DFT results

| crystal | symmetry | theory | result |
|---|---|---|---|
| RuLaAsO | P4/nmm | r²SCAN | volume-normalised absorption cross-section of a small spherical particle in water over 400–700 nm 14 μm²/μm³; volume-normalised absorption cross-section of a small spherical particle in water over 700–1350 nm 2.9 μm²/μm³ |
| barium aluminum fluoride BaAlF5 | C2/c | r²SCAN | effective mass of electrons 0.93 m_0 |
| intermetallic ScZrIn2 | P4/mmm | r²SCAN | average interband dielectric loss factor ε″ over the 800–2500 nm band 21 |
| lanthanum indium telluride La5InTe8 | I-4 | r2SCAN+rVV10 | electric field gradient V_zz at In 4.10 ×10²¹ V/m²; (V_xx − V_yy)/V_zz at the In site 0.00; modulus of the indium nuclear quadrupole coupling e²Qq/h 76.5 MHz; highest zero-field quadrupole resonance frequency of the In nuclei 12.8 MHz |
| Ni4Sr2GeSb3 | P-4m2 | r²SCAN | interband imaginary permittivity ε″ at 0.5 eV 62; interband imaginary permittivity ε″ at 0.75 eV 31; interband imaginary permittivity ε″ at 1 eV 27; interband imaginary permittivity ε″ at 1.25 eV 15; interband imaginary permittivity ε″ at 1.5 eV 12; interband imaginary permittivity ε″ at 2 eV 9.0 |
| intermetallic Zn2InGa9 | P6/mmm | r²SCAN | E_form 0.14 eV atom⁻¹ |
| V2O3F | Amm2 | r2SCAN+U | electron effective mass m_e* along the b direction 1.1 m_0; electron effective mass along the c axis 23 m_0 |
| hafnium gold carbide Hf2AuC | P63/mmc | r²SCAN | E_form -0.78 eV atom⁻¹ |